A surface Ga atom (bonded to 3 As, and to O of the adsorbate; 0.5 Å below the adsorbate-free surface's top heavy atom) beside intact adsorbed H2O on bare, unpassivated (110) GaAs (adsorbate coverage of 0.74 per nm²) was studied in r2SCAN ΔSCF on r2SCAN+rVV10 geometries (remark: its lab check passed, but had no case like this), where its Ga 2p3/2 core-level shift with respect to the substrate line equals 0.21 eV, its initial-state contribution to the substrate-referenced gallium 2p3/2 binding-energy shift equals -0.16 eV and its final-state contribution to the Ga 2p3/2 core-level shift relative to the substrate peak equals 0.37 eV.
A Ga atom (bonded to O and 2 C, and to O of the surface) of intact adsorbed GaMe2(OiPr) on α-cristobalite SiO2(101) with 4.9 single silanols per nm² (coverage 0.61 per nm²) was studied in PBEsol ΔSCF on r2SCAN+rVV10 geometries (remark: not checked against measurements), where its core-level Ga 2p3/2 binding-energy shift (relative to Ga bonded to O and 2 C in gaseous GaMe2(OiPr)) equals -0.28 eV.
Within PBEsol ΔSCF on r2SCAN+rVV10 geometries, a surface Ga atom (bonded to 3 O, and to I of the adsorbate; 0.2 Å above the adsorbate-free surface's top heavy atom) beside reacted SiH2I2 (split into SiH2 (on O) and 2 × I (on Ga)) on bare (010) β-Ga2O3 (adsorbate coverage of 0.73 per nm²) (remark: its lab check passed, but had no case like this; the surface is metastable, as it has a lower form; other products may be lower) is found to have a Ga 2p3/2 core-level shift with respect to the substrate line of -0.21 eV.
Within r2SCAN ΔSCF on r2SCAN+rVV10 geometries, a surface Ga atom (bonded to 3 As, and to F of the adsorbate; 2.7 Å below the adsorbate-free surface's top heavy atom) beside reacted NF3 (split into F2N (on As) and F (on Ga and In)) on bare, unpassivated (110) In0.5Ga0.5As (adsorbate coverage of 0.69 per nm²) (remark: its lab check passed, but had no case like this; the alloy is an ordered stand-in; other products may be lower) is found to have a Ga 2p3/2 core-level shift with respect to the substrate line of 0.30 eV, an initial-state contribution to the substrate-referenced gallium 2p3/2 binding-energy shift of -0.04 eV and a final-state contribution to the Ga 2p3/2 core-level shift relative to the substrate peak of 0.34 eV.
A surface Ga atom (bonded to 3 O, and to N of the adsorbate; 1.5 Å below the adsorbate-free surface's top heavy atom) beside the adsorbed product of the step O-SnMe(NMe2)2* + H2O → O-SnMe(NMe2)(OH)* + HNMe2 (earlier: SnMe(NMe2)3 binds at O-H and loses NMe2 as HNMe2) on InGaZnO4 (amorphous, 6.9 surface OH per nm²) (adsorbate coverage of 0.86 per nm²) was studied in r2SCAN ΔSCF on r2SCAN+rVV10 geometries (remark: its lab check passed, but had no case like this; one small patch, and a learned potential made the glass; the surface is metastable, as it has a lower form; the product may have lower forms), where its Ga 2p3/2 core-level shift with respect to the substrate line equals 0.57 eV, its initial-state contribution to the substrate-referenced gallium 2p3/2 binding-energy shift equals 0.41 eV and its final-state contribution to the Ga 2p3/2 core-level shift relative to the substrate peak equals 0.16 eV.